Task: estimate the RPBE//r²SCAN+rVV10 result for the reaction Mo(PhEt)2 → C16H19Mo* + H* (by C-H scission; Mo(PhEt)2 = bis(ethylbenzene)molybdenum) on bare W(110) (1.13 nm² cell) (remark: r2SCAN+rVV10 missed its lab check on barriers; a structure isn't fully relaxed; crowded by its periodic images).
Answer: energy of the transition state with respect to the separated reactants 0.04 eV

Q: What does rev-vdW-DF2//r²SCAN+rVV10 give for the reaction O-[C3H9Si]* + Ru(EtCp)(dmpd) → O-Ru(EtCp)* + [C3H9Si]dmpd (Ru(EtCp)(dmpd) = (2,4-dimethylpentadienyl)(ethylcyclopentadienyl)ruthenium) at a full inhibitor layer of (dimethylamino)trimethylsilane (bound by SiMe3(NMe2) + H* → SiC3H9* + C2H7N; 2.8 per nm²), less one molecule per cell, on amorphous SiO2 with 4.1 OH per nm² (1.45 nm² cell) (remark: not checked against measurements; one patch of a glass that a learned potential made; the slab has a lower form)?
A: The ΔE_rxn (separated reactants → adsorbed products) is 2.09 eV.

Task: estimate the r²SCAN+rVV10//rev-vdW-DF2 result for the CH3N(CH3)NH* fragmentation step giving N(CH3)2* + NH* on a TiN(100) slab with an N/Ti mixed termination (remark: the same calculation in rev-vdW-DF2 missed its lab check).
Answer: activation energy (E_a) relative to the adsorbed reactant state 0.93 eV

Q: What does ωB97M-V/SMD//B3LYP-D4 with no outer waters and a literature proton hydration energy give for the loss of H⁺ from the C2H9N2⁺ cation to give neutral C2H8N2 in water (ligand, in any protonation state: ethylenediamine) (remark: this method missed its lab check; the method's mean absolute error on like measurements is 3.0 log units)?
A: The pKa (25 °C) is 8.3 and the standard Gibbs free energy change for the reaction at 25 °C is 47.2 kJ mol⁻¹.